Simulation summary

β-trisilicon tetranitride in P6_3/m, pair made of a germanium dopant on a silicon site and a missing nitrogen atom, 3-coordinate N site, mean N–Si bond length 1.74 Å, spin-only moments 0 μB (charge +1) and 1 μB (charge 0), charge 0 in a higher-lying local minimum / DD-r²SCAN (remark: from an extrapolated curve; such barriers missed their lab check, and real ones can be far lower) / E_b,n (classical, CC diagram, q = +1 before capture) 1.55 eV
m-hafnium(IV) oxide, carbon in an interstitial position, total magnetization (μB): 0 for q = +4, 1 for q = +3, metastable minimum for q = +3 / HSE06 (remark: one charge is never the lowest (negative U); from an extrapolated curve; such barriers missed their lab check, and real ones can be far lower) / E_b,n (classical, CC diagram, q = +4 before capture) 0.01 eV / Marcus electron-capture barrier, q = +4 0.00 eV
4H-carborundum, titanium in an interstitial position, N↑ − N↓ equivalent to 1 μB at q = +3 and 2 μB at q = +2 / HSE06 (remark: the carrier changes its orbital on the way; from an extrapolated curve; such barriers missed their lab check, and real ones can be far lower) / E_b,n (classical, CC diagram, q = +3 before capture) 2.47 eV / classical hole capture barrier at charge +2 from the configuration coordinate diagram 0.09 eV
indium gallium zinc oxide in P2/m, missing indium atom, cation-ordered model, 6-fold O-coordinated In site, mean neighbour distance 2.19 Å, spin moment 1 μB at charge -2 and 0 μB at charge -3 / HSE06 (remark: the carrier changes its orbital on the way; from an extrapolated curve; such barriers missed their lab check, and real ones can be far lower) / classical hole capture barrier at charge -3 from the configuration coordinate diagram 0.06 eV
elemental silicon, titanium in an interstitial position, N↑ − N↓ equivalent to 3 μB at q = +1 and 2 μB at q = 0 / HISS (remark: this level is far from its measurements; such barriers missed their lab check, and real ones can be far lower) / E_b,n (classical, CC diagram, q = +1 before capture) 0.00 eV / Marcus electron-capture barrier, q = +1 0.00 eV
beta-Ga2O3 in C2/m, vacancy of Ga, on the Ga site with 4 O neighbours at a mean 1.84 Å, net spin 2 μB at charge -1 and 1 μB at charge -2, in a metastable form at charge -2 / DD-r²SCAN (remark: one charge is never the lowest (negative U); the host also self-traps holes; from an extrapolated curve; such barriers missed their lab check, and real ones can be far lower) / classical hole capture barrier at charge -2 from the configuration coordinate diagram 0.68 eV
quartz (silicon(IV) oxide) in P3_221, copper dopant on a silicon site, N↑ − N↓ equivalent to 2 μB at q = -1 and 1 μB at q = -2 / HISS (remark: from an extrapolated curve; such barriers missed their lab check, and real ones can be far lower) / E_b,n (classical, CC diagram, q = -1 before capture) 2.20 eV
monoclinic zirconium(IV) oxide, lithium dopant on a zirconium site, N↑ − N↓ equivalent to 1 μB at q = 0 and 0 μB at q = -1 / DD-r²SCAN (remark: the host also self-traps holes; from an extrapolated curve; such barriers missed their lab check, and real ones can be far lower) / classical hole capture barrier at charge -1 from the configuration coordinate diagram 0.05 eV
gallium mononitride, arsenic dopant on a gallium site, N↑ − N↓ equivalent to 1 μB at q = +1 and 0 μB at q = 0 / DD-r²SCAN (remark: one charge is never the lowest (negative U); from an extrapolated curve; such barriers missed their lab check, and real ones can be far lower) / classical hole capture barrier at charge 0 from the configuration coordinate diagram 0.69 eV